Calculated properties

[r2SCAN] Y3Ag4Al2 [C2/m]: elastic constant C46 = -7.7 GPa
[r2SCAN] Ca5Al [C2/m]: elastic constant C44 = 18.9 GPa, elastic constant C55 = 10.9 GPa, elastic constant C66 = 18.1 GPa, elastic constant C15 = -5.3 GPa, elastic constant C25 = -3.1 GPa, elastic constant C35 = 8.1 GPa
[r2SCAN] Y4AuSe2S [P2/m]: elastic constant C44 = 54.6 GPa, elastic constant C55 = 53.2 GPa, elastic constant C66 = 38.0 GPa, elastic constant C15 = -15.7 GPa, elastic constant C25 = 23.9 GPa, elastic constant C35 = -2.5 GPa
[r2SCAN] Sr4CuIn3 [Pmm2]: elastic constant C11 = 30.7 GPa, elastic constant C12 = 22.5 GPa, elastic constant C13 = 16.9 GPa, elastic constant C22 = 62.6 GPa, elastic constant C23 = 14.3 GPa, elastic constant C33 = 44.4 GPa
[r2SCAN] Pr3Rh4Sn13 [Pm-3n]: elastic constant C11 = 168 GPa, elastic constant C12 = 53.7 GPa, elastic constant C44 = 46.1 GPa
[r2SCAN] BaMn2PN [Cmcm] (remark: elastically unstable): elastic constant C11 = 111 GPa, elastic constant C12 = 26.3 GPa, elastic constant C13 = 36.0 GPa, elastic constant C22 = 102 GPa, elastic constant C23 = 23.4 GPa, elastic constant C33 = 126 GPa
[r2SCAN] DyTl [Pm-3m]: elastic constant C11 = 72.4 GPa, elastic constant C12 = 56.6 GPa, elastic constant C44 = 35.4 GPa
[r2SCAN] Si [Cm]: elastic constant C44 = 41.0 GPa, elastic constant C55 = 50.3 GPa, elastic constant C66 = 45.8 GPa, elastic constant C15 = -0.1 GPa, elastic constant C25 = 5.6 GPa, elastic constant C35 = -7.3 GPa
[r2SCAN] Sc2InS4 [Fd-3m]: elastic constant C11 = 83.1 GPa, elastic constant C12 = 45.8 GPa, elastic constant C44 = 22.1 GPa
[r2SCAN] Pd4AgGa [Cmmm]: elastic constant C11 = 210 GPa, elastic constant C12 = 153 GPa, elastic constant C13 = 118 GPa, elastic constant C22 = 187 GPa, elastic constant C23 = 159 GPa, elastic constant C33 = 208 GPa
[r2SCAN] Y3CoGa3Sn2 [P-62m]: elastic constant C11 = 105 GPa, elastic constant C12 = 51.4 GPa, elastic constant C13 = 43.6 GPa, elastic constant C33 = 156 GPa, elastic constant C44 = 65.8 GPa
[r2SCAN+rVV10] MoNF3 [P-1]: elastic constant C11 = 31.6 GPa, elastic constant C12 = 11.0 GPa, elastic constant C13 = 13.6 GPa, elastic constant C22 = 70.0 GPa, elastic constant C23 = 22.9 GPa, elastic constant C33 = 35.9 GPa
[r2SCAN] Ca2Co3Ir2B4 [Fmmm]: elastic constant C44 = 108 GPa, elastic constant C55 = 113 GPa, elastic constant C66 = 101 GPa
[r2SCAN] Pd5Pt [C2/m]: elastic constant C44 = 56.0 GPa, elastic constant C55 = 53.1 GPa, elastic constant C66 = 67.8 GPa, elastic constant C15 = 21.7 GPa, elastic constant C25 = -20.2 GPa, elastic constant C35 = -2.0 GPa
[r2SCAN] Th7Rh3 [P63mc]: elastic constant C11 = 115 GPa, elastic constant C12 = 63.4 GPa, elastic constant C13 = 56.3 GPa, elastic constant C33 = 120 GPa, elastic constant C44 = 24.5 GPa
[r2SCAN] Pr5Ru3Al2 [I2_13]: elastic constant C11 = 124 GPa, elastic constant C12 = 53.7 GPa, elastic constant C44 = 28.5 GPa